the gas-phase silylation VCl4 + Si2H6 → V(SiH3)Cl3 + SiH3Cl; PW6B95-D3(BJ) on a saddle from the learned potential OrbMol-v2 (remark: not checked against measurements; DFT didn't confirm this saddle); transition-state electronic energy relative to the separated reactants (doublet path) 116.9 kJ/mol
gas-phase formation of MoO2(C2H5)2 and Zn(C2H5)Br from MoO2(C2H5)Br and Zn(C2H5)2 via ligand exchange; PBE0-D3(BJ) on a saddle from the learned potential OrbMol-v2 (remark: not checked against measurements; DFT didn't confirm this saddle); transition-state electronic energy relative to the separated reactants (singlet path) -27.5 kJ/mol
the gas-phase ligand exchange MoH2Cl2 + SiH4 → MoH3Cl + SiH3Cl; PW6B95-D3(BJ) on a saddle from the learned potential OrbMol-v2 (remark: not checked against measurements; DFT didn't confirm this saddle); transition-state electronic energy relative to the separated reactants (triplet path) 41.9 kJ/mol
gas-phase protolysis Ni(EtCp)2 + HCl → Ni(EtCp)Cl + EtCpH, EtCpH: 1-ethylcyclopentadiene; PBE0-D3(BJ) on a saddle from the learned potential OrbMol-v2 (remark: not checked against measurements; DFT didn't confirm this saddle); transition-state electronic energy relative to the separated reactants (triplet path) 28.5 kJ/mol
gas-phase oxidative addition Cu(hfac) + HI → CuH(hfac)I, hfac: hexafluoroacetylacetonate; ωB97M-V on a saddle from the learned potential OrbMol-v2 (remark: not checked against measurements; DFT didn't confirm this saddle); transition-state electronic energy relative to the separated reactants (triplet path) 239.4 kJ/mol
gas-phase formation of CoCl(CO)3 and BCl2CH2CHCH2 from Co(CH2CHCH2)(CO)3 and BCl3 via ligand exchange; r2SCAN-D4 on a saddle from the learned potential OrbMol-v2 (remark: not checked against measurements; DFT didn't confirm this saddle); transition-state electronic energy relative to the separated reactants (triplet path) 152.5 kJ/mol
gas-phase ligand exchange Pt(CH3)2(cod) + Al(N(CH3)2)3 → Pt(N(CH3)2)(CH3)(cod) + Al(N(CH3)2)2(CH3), cod: 1,5-cyclooctadiene; PBE0-D3(BJ) on a saddle from the learned potential OrbMol-v2 (remark: not checked against measurements; DFT didn't confirm this saddle); transition-state electronic energy relative to the separated reactants (singlet path) -4.7 kJ/mol
WH2Cl4 + H2 → WH3Cl3 + HCl (gas-phase protonolysis); r2SCAN-D4 on a saddle from the learned potential OrbMol-v2 (remark: not checked against measurements; DFT didn't confirm this saddle); transition-state electronic energy relative to the separated reactants (singlet path) 59.1 kJ/mol
abstraction GeH4(g) + Br(g) → GeH3(g) + HBr(g); r2SCAN-D4 on a saddle from the learned potential OrbMol-v2 (remark: not checked against measurements; DFT didn't confirm this saddle); transition-state electronic energy relative to the separated reactants (doublet path) -44.1 kJ/mol
the gas-phase ligand exchange RuF5 + SiH2I2 → RuF4I + SiH2FI; PBE0-D3(BJ) on a saddle from the learned potential OrbMol-v2 (remark: not checked against measurements; DFT didn't confirm this saddle); transition-state electronic energy relative to the separated reactants (quartet path, step 2 of 3) -62.0 kJ/mol
the gas-phase oxidative addition MoI4 + H2O → MoH(OH)I4; ωB97M-V on a saddle from the learned potential OrbMol-v2 (remark: not checked against measurements; DFT didn't confirm this saddle); transition-state electronic energy relative to the separated reactants (singlet path) 218.0 kJ/mol
the gas-phase oxygen transfer MoBr4 + N2O → MoOBr4 + N2; ωB97M-V on a saddle from the learned potential OrbMol-v2 (remark: not checked against measurements; DFT didn't confirm this saddle; a far lower saddle may exist); transition-state electronic energy relative to the separated reactants (triplet path) 148.0 kJ/mol